Q: What does r²SCAN give for CaAuGe [Pnma, #62]?
A: The unscreened plasma energy of free electrons is 2.76 eV, the least unscreened plasma energy over polarisations is 1.56 eV, the lowest plasmon is 12.97 eV, the sunlight absorbed by an opaque piece is 50 %, the daylight through a 10 nm film is 26 % and the width of hyperbolic range is 0.04 eV.

Task: estimate the r²SCAN result for Ta6PdAu [Pm-3, #200].
Answer: permittivity at 633 nm (ε1) -2.3 and permittivity at 633 nm (ε2) 31

Q: What does r2SCAN shifted to the HSE06 gap give for CaHfGeO5 [C2/c, #15]?
A: The onset of direct absorption at 1 per μm is 5.82 eV, the calculated onset above band gap is 0.19 eV, the onset of direct absorption at 10 per μm is 6.80 eV, the direct absorption at 589 nm is 0.00 per μm and the efficiency of an ideal solar cell 0.5 μm thick by direct absorption is 0.0 %.

Q: What does r²SCAN give for MoNi [P21/m]?
A: The colour CIELAB (L*) is 83, the colour CIELAB (a*) is 0.00, the colour CIELAB (b*) is 1 and the colour CIELAB (C*) is 1.

Task: estimate the r²SCAN result for FeB-type titanium monosilicide.
Answer: states at the Fermi level per eV per atom of its element (Ti 3d) 0.41 and states at the Fermi level per eV per atom of its element (Si 3p) 0.042

Q: What does r²SCAN give for Sr2PtAmO6 [P21/c]?
A: The mean electron effective mass is 3.30 m_e.

Task: estimate the r2SCAN+rVV10 result for TlAuUS3 [Cmcm, #63].
Answer: volume 25 Å³/atom

Q: What does r²SCAN give for Ca2AuIn7 [P-4m2, #115]?
A: The volume is 27 Å³/atom.